{"formula": "K2NaGaP2", "sg": "Ibam", "xc": "PBE+D4", "remark": "doubtful", "harmonic average of the effective mass of holes over crystal directions [m0]": 0.523}
{"formula": "tin diiodide (SnI2)", "case": "2D sheet", "xc": "WC", "harmonic average of the effective mass of holes over crystal directions [m0]": 1.012}
{"formula": "BaPbZr2O6", "sg": "Cm", "xc": "DFT (PBEsol)", "remark": "doubtful", "harmonic average of the effective mass of holes over crystal directions [m0]": 1.628}
{"formula": "CaO9Sr2Zr3", "sg": "No. 65", "xc": "DFT-LDA", "harmonic average of the effective mass of holes over crystal directions [m0]": 1.237}
{"formula": "MgAl2SiO6", "sg": "P-3m1", "case": "-3% biaxial strain in the (0001) plane", "xc": "PBEsol+D3(BJ)", "harmonic average of the effective mass of holes over crystal directions [m0]": 1.192, "energy relative to the unstrained structure [meV per atom]": 25.15, "mean in-plane stress σ∥ (positive = tensile) [GPa]": -14.42}
{"formula": "ordered Sn0.5GeSi1.5N4", "sg": "No. 6", "case": "under biaxial strain of +1.2% in the (001) plane", "xc": "DFT (PBEsol)", "remark": "doubtful", "harmonic average of the effective mass of holes over crystal directions [m0]": 1.382}
{"formula": "InN3Sc2", "sg": "No. 71", "case": "uniaxial strain ε = -1.2% along [100]", "xc": "DFT-LDA", "remark": "doubtful", "harmonic average of the effective mass of holes over crystal directions [m0]": 0.540}
{"formula": "cubic barium titanium oxide", "case": "uniaxial strain ε = -2% along [001]", "xc": "DFT-LDA", "remark": "doubtful: the differences between the cells may be largely numerical noise or rounding", "harmonic average of the effective mass of holes over crystal directions [m0]": 1.074}
{"formula": "Ag3AsO3", "sg": "No. 161", "case": "under biaxial strain of -1% in the (0001) plane", "xc": "DFT (PBEsol)", "harmonic average of the effective mass of holes over crystal directions [m0]": 1.157, "energy relative to the unstrained structure [meV per atom]": 1.025, "mean in-plane stress σ∥ (positive = tensile) [GPa]": -1.033}
{"formula": "Bi2FeO6Sc", "sg": "No. 146", "xc": "DFT (PBE)", "harmonic average of the effective mass of holes over crystal directions [m0]": 3.202, "largest local magnetic moment (spin contribution) [Bohr magnetons]": 3.924}
{"formula": "AlBN2", "sg": "No. 160", "case": "uniaxial strain ε = -0.5% along [0001]", "xc": "SCAN", "remark": "doubtful", "harmonic average of the effective mass of holes over crystal directions [m0]": 0.675}
{"formula": "CdS6Sn5", "sg": "No. 6", "case": "under biaxial strain of -1.5% in the (010) plane", "xc": "DFT-LDA", "harmonic average of the effective mass of holes over crystal directions [m0]": 0.285}
{"formula": "BiCl2CuTe", "sg": "No. 63", "xc": "LDA (VWN)", "harmonic average of the effective mass of holes over crystal directions [m0]": 0.991}
{"formula": "AlAs2Ga5P4", "sg": "No. 156", "case": "uniaxial strain ε = +1.6% along [11-20]", "xc": "DFT (PBEsol)", "harmonic average of the effective mass of holes over crystal directions [m0]": 0.180, "energy relative to the unstrained structure [meV per atom]": 1.880, "tension-positive uniaxial stress [GPa]": 1.740}
{"formula": "M'-type lutetium orthotantalate", "case": "+2% [010] uniaxial strain, lateral dimensions fixed", "xc": "DFT (PBEsol)", "harmonic average of the effective mass of holes over crystal directions [m0]": 1.806, "energy relative to the unstrained structure [meV per atom]": 1.688, "tension-positive uniaxial stress [GPa]": 2.549}
{"formula": "GeSi3O8", "sg": "C2", "case": "+0.5% biaxial strain in the (001) plane", "xc": "GLLB-SC", "harmonic average of the effective mass of holes over crystal directions [m0]": 2.927}
{"formula": "ZnHgI4", "sg": "P-4m2", "xc": "vdW-DF2", "harmonic average of the effective mass of holes over crystal directions [m0]": 0.698}
{"formula": "ordered Zr0.25Ti0.75O2", "sg": "No. 65", "case": "under biaxial strain of -0.8% in the (010) plane", "xc": "GFN1-xTB (tight binding)", "harmonic average of the effective mass of holes over crystal directions [m0]": 0.877, "energy relative to the unstrained structure [meV per atom]": 1.588, "mean in-plane stress σ∥ (positive = tensile) [GPa]": -3.312}
{"formula": "CsI3Ni", "sg": "No. 194", "xc": "r²SCAN+rVV10", "remark": "doubtful", "harmonic average of the effective mass of holes over crystal directions [m0]": 1.879}
{"formula": "Ga2S2Te", "sg": "No. 109", "xc": "DFT-LDA", "remark": "doubtful", "harmonic average of the effective mass of holes over crystal directions [m0]": 1.765}
{"formula": "ordered Ga0.25Al0.75N", "sg": "No. 115", "xc": "DFT (PBEsol)", "remark": "doubtful", "harmonic average of the effective mass of holes over crystal directions [m0]": 0.640}
{"formula": "BiS3Sb", "case": "2D sheet", "xc": "DFT (PBEsol)", "harmonic average of the effective mass of holes over crystal directions [m0]": 1.465}
{"formula": "Ga5N6Y", "sg": "No. 156", "xc": "DFT-LDA", "harmonic average of the effective mass of holes over crystal directions [m0]": 0.655}
{"formula": "yttrium orthotantalate (YTaO4)", "sg": "No. 115", "xc": "DFT (PBEsol)", "harmonic average of the effective mass of holes over crystal directions [m0]": 1.369}
{"formula": "ordered W0.25Mo0.75Te2", "sg": "No. 44", "case": "under biaxial strain of -1% in the (010) plane", "xc": "rev-vdW-DF2", "harmonic average of the effective mass of holes over crystal directions [m0]": 0.663, "mean in-plane stress σ∥ (positive = tensile) [GPa]": -1.560}
{"formula": "LaO6Sc2Y", "sg": "No. 121", "xc": "DFT (PBEsol)", "remark": "doubtful", "harmonic average of the effective mass of holes over crystal directions [m0]": 1.009}
{"formula": "Ba2O6PbW", "sg": "No. 87", "xc": "RPBE", "harmonic average of the effective mass of holes over crystal directions [m0]": 0.423}
{"formula": "cubic PbHfO3", "sg": "Pm-3m", "xc": "DFT-LDA", "remark": "doubtful", "harmonic average of the effective mass of holes over crystal directions [m0]": 0.465}
{"formula": "copper diphosphide (CuP2)", "sg": "No. 14", "case": "uniaxial strain ε = +1.6% along [010]", "xc": "DFT-LDA", "remark": "doubtful", "harmonic average of the effective mass of holes over crystal directions [m0]": 0.412}
{"formula": "ordered CuIn0.5Al0.5Te2", "sg": "No. 82", "xc": "DFT (PBEsol)", "harmonic average of the effective mass of holes over crystal directions [m0]": 0.141}
{"formula": "ScNbO4", "sg": "P-4m2", "case": "at 4 GPa", "xc": "GLLB-SC", "harmonic average of the effective mass of holes over crystal directions [m0]": 1.590}
{"formula": "CaHf2O5", "sg": "No. 63", "xc": "DFT (PBE)", "remark": "doubtful", "harmonic average of the effective mass of holes over crystal directions [m0]": 1.697}